Simulation summary

clean Si(001)-(2×1) terminated by a layer of P, neutral Sb atom on Si's site, 2.36 nm² supercell / r2SCAN+rVV10 (remark: a carrier lies partly on the slab's underside; a state is metallic, and so sensitive to the k-mesh) / Hirshfeld charge of the Sb atom (in the fourth atomic layer (between the dimer rows)): 0.15 e / Hirshfeld charge of the Sb atom (in the sixth atomic layer): 0.14 e / Hirshfeld charge of the Sb atom (in the ninth atomic layer): 0.14 e